Computed values

Compound	Space group	System	Method	Remark	Result
Zn2Si	Fm-3m	(001) plane strained biaxially by +1%	r2SCAN meta-GGA	-	lowest optical phonon at the zone centre (negative if imaginary) 130.7 cm⁻¹
LiMgTlO3	Imm2	-	DSH	-	calculated smallest direct gap 3.408 eV
AgCuGa	P-6m2	-	RPA@r2SCAN	-	formation energy -0.02 eV per atom
MgMn2Se2Te	Imm2	-	r2SCAN+rVV10	not the ground state	volume 27.7 Å³ per atom
BaLa2Au	P4mm	-	AM05	-	volume 34.0 Å³ per atom
Ca4NBiTe	Cmcm	-	DFT (PBEsol)	-	bulk modulus 48 GPa
Al2GeS	I-42d	(110) plane strained biaxially by -1%	r2SCAN meta-GGA	without LO-TO splitting	highest zone-center phonon frequency 405 cm⁻¹
YScAl2N4	R3m	-	DFT (PBEsol)	-	shear modulus (Hill average) 134.9 GPa; Young's modulus (Hill average) 333.9 GPa; elastic constant C11 394.8 GPa; elastic constant C12 133.7 GPa; elastic constant C13 93.16 GPa
CrGeS2	R-3m	-	DFT (PBEsol)	not the ground state	density of states within about 0.2 eV of the Fermi level 0.613 states/eV per atom; mean Fermi velocity 3.383 10⁵ m/s; spin polarisation near the Fermi level 73.65 %; shear modulus (Hill average) 19.39 GPa; Young's modulus (Hill average) 53.03 GPa; elastic constant C11 87.04 GPa
Ti4V	I4/m	-	TASK	-	density of states within about 0.2 eV of the Fermi level 1.758 states/eV per atom
strontium orthogermanate	I4/mmm	(001) plane strained biaxially by +1.5%	HSE06+BSE	-	refractive index at 589 nm with excitons 2.052
NbZn2Al3	P4/mmm	-	DFT-LDA	doubtful: it includes the strain energy of another functional's geometry	formation energy -0.07 eV per atom